DFT results

CuAlSeS (space group I212121), (110) surface; r2SCAN+rVV10; ionization potential (semilocal DFT): 5.51 eV; electron affinity χ from a semilocal functional: 3.59 eV
tetradymite-type Sb₂Te₂Se; r2SCAN with spin-orbit coupling; E_inv (r2SCAN, negative for inverted bands): -0.14 eV